r2SCAN meta-GGA run on LiAlB14 (space group Imma) finished: B_0 = 200 GPa
r2SCAN meta-GGA run on TiMn2B2 (space group I4/mmm) finished: imaginary part of the dielectric constant due to interband transitions at 3 eV = 20, imaginary part of the dielectric constant due to interband transitions at 5 eV = 9.3
r2SCAN meta-GGA run on Y6As2P3Se (space group C2/m) finished: N_4d(E_F) of Y in states/(eV·Y atom) = 0.26, N_4s(E_F) of As in states/(eV·As atom) = 0.001, N_4p(E_F) of As in states/(eV·As atom) = 0.058, N_3p(E_F) of P in states/(eV·P atom) = 0.047, N_4p(E_F) of Se in states/(eV·Se atom) = 0.041
r2SCAN+rVV10 run on Rb2K2ZnSb2 (space group R-3m) finished: ΔH_f = -0.54 eV/atom
r2SCAN meta-GGA run on MoMn4Ru (space group F-43m) finished: unscreened plasma frequency = 1.83 eV, RMS Fermi velocity = 1.29 ×10⁵ m/s, electrical resistivity times electron MFP = 20.5 ×10⁻¹⁶ Ω m²
r2SCAN meta-GGA run on Ti3IrO (space group I4/mcm) finished: DOS at E_F = 0.54 per eV per atom
r2SCAN meta-GGA run on Ca2MgZn (space group Cmcm) finished: zinc 3d occupation number per atom = 10, mean energy of the filled zinc 3d states measured from the Fermi level = -7.13 eV
r2SCAN+rVV10 run on BaAu2F12 (space group P1) finished: m_e* = 4.50 m_e
r2SCAN meta-GGA run on CaMg(SO4)2 (space group P-3m1) finished: electron density-of-states effective mass = 0.73 m_e, electron effective density of states (Nc) at 300 K = 1.6e+19 per cm³, energy offset of the second conduction band from the first = 0.35 eV, m_h = 2.7 m_e, valence band DOS mass = 4.4 m_e, effective valence band density of states (300 K) = 2.3e+20 per cm³
HSE06 hybrid DFT run on C12H14N4O4Zn (space group C2/c) finished: calculated band gap E_g = 4.68 eV
r2SCAN meta-GGA run on Pt6Ga8Al (space group R-3) finished: total DOS at the Fermi energy calculated with SOC = 0.21 per eV per atom
r2SCAN+U run on Rb2FeCrF6 (space group I4/mmm) finished: convex hull distance ΔE_hull = 49 meV per atom, crystal density = 4.32 g cm⁻³